First-principles data

Task: estimate the SevenNet-l3i5 (machine-learned potential) result for CoNiGeSi [P21/m].
Answer: B0 168 GPa

Q: What does PET-OMat-S (machine-learned potential) give for ZrPtGe2 [Pmn21]?
A: The B0 is 114 GPa.

Q: What does DFT-PBEsol give for Al6GaBP8 [F-43m]?
A: The B0 is 91 GPa.

Q: What does EAM (force field) give for PtCoCuNi5 [I212121]?
A: The B0 is 189 GPa.

Q: What does PET-OMat-S (machine-learned potential) give for GaAl4P5 [I-4]?
A: The B0 is 80 GPa.

Q: What does PET-MAD-S 1.6 (machine-learned potential) give for mercury(II) telluride (HgTe) [F-43m]?
A: The B0 is 38 GPa.
Measurements on it find a bulk modulus of 47.59 GPa.

Task: estimate the rVV10 result for B2 YIn [Pm-3m].
Answer: B0 58 GPa

Q: What does DFT-PBEsol give for Fe2CoRh [Fm-3m]?
A: The B0 is 221 GPa.

Task: estimate the MACE-MPA-0 (machine-learned potential) result for ordered Sc0.5In0.5N [C2/m].
Answer: B0 162 GPa

Task: estimate the PET-OMAD-S (machine-learned potential) result for Ru4IrCu3Al6 [Amm2].
Answer: B0 181 GPa

Task: estimate the SevenNet-0 (machine-learned potential) result for In3Ga2P3As2 [Imm2].
Answer: B0 56 GPa

Task: estimate the SevenNet-l3i5+D3(BJ) (machine-learned potential) result for Bi2PCl2I [Pmn21].
Answer: B0 23 GPa

Task: estimate the MACE-MPA-0+D3(BJ) (machine-learned potential) result for In2Ga3AlSb6 [Cm].
Answer: B0 52 GPa

Q: What does PET-OMAD-S+D3(BJ) (machine-learned potential) give for ordered CuBr0.75Cl0.25 [P-43m]?
A: The B0 is 63 GPa.

Task: estimate the GFN1-xTB (tight binding) result for Ga4AlP2As3 [Cm].
Answer: B0 60 GPa

Q: What does PBE+D3(BJ) give for K2MgH2F2 [I4/mmm]?
A: The B0 is 35 GPa.

Task: estimate the DFT-PBEsol result for TiTa2NbC4 [Cmmm].
Answer: B0 320 GPa

Task: estimate the PET-OMAD-S+D3(BJ) (machine-learned potential) result for La2GeI2 [C2/m].
Answer: B0 28 GPa

Q: What does DFT-PBEsol give for SnGe2SiO8 [Cmm2]?
A: The B0 is 233 GPa.

Task: estimate the PET-OMat-S (machine-learned potential) result for Fe5Co2Ni3 [P4/mmm].
Answer: B0 155 GPa

Q: What does DFT-PBEsol give for rock-salt hafnium(III) nitride [Fm-3m]?
A: The B0 is 294 GPa.
In experiments on it, the bulk modulus is 306 GPa (rock salt, from single-crystal elastic constants).

Q: What does PET-OMat-S (machine-learned potential) give for LaCu2Pt3 [Cmmm]?
A: The B0 is 141 GPa.

Q: What does PET-MAD-S 1.6 (machine-learned potential) give for AuPb4 [Ccce]?
A: The B0 is 43 GPa.

Task: estimate the DFT-r2SCAN result for Al2In2AsSb3 [Amm2].
Answer: B0 53 GPa